{"formula": "Ta2NbMo3", "sg": "No. 123", "xc": "HISS", "computed band gap [eV]": 0.00}
{"formula": "GdScGe(001) slab", "sg": "No. 139", "case": "15.5-Å-thick slab", "xc": "GGA-PBEsol", "average DOS within approximately ±0.2 eV of the Fermi level [states/eV per atom]": 1.257, "spin polarization ratio near the Fermi energy [%]": -21.03, "maximum spin magnetic moment on a single atom [μ_B]": 7.305}
{"formula": "Au2Ag7Sn3", "sg": "No. 38", "xc": "HISS", "remark": "doubtful", "average DOS within approximately ±0.4 eV of the Fermi level [states/eV per atom]": 0.258}
{"formula": "RuCo4Ni(010) slab", "sg": "No. 38", "case": "6.3-Å-thick slab", "xc": "r²SCAN", "remark": "doubtful", "electron work function [eV]": 4.36}